DFT results

With r2SCAN meta-GGA, we obtain for Hf3C2N (P-3m1) a net magnetic moment of 0.0 μB/atom.

Calculations on LiIrGa (P6₃/mmc) with r2SCAN meta-GGA yield a shear modulus of 76 GPa and a Young's modulus of 196 GPa.

With r2SCAN meta-GGA, we obtain for Ce₂ThO₆ (Immm) a volume of 14 Å³/atom.

With DFT (PBEsol), we obtain for W₇Mo (R-3m) a formation energy of 0.0 eV/atom.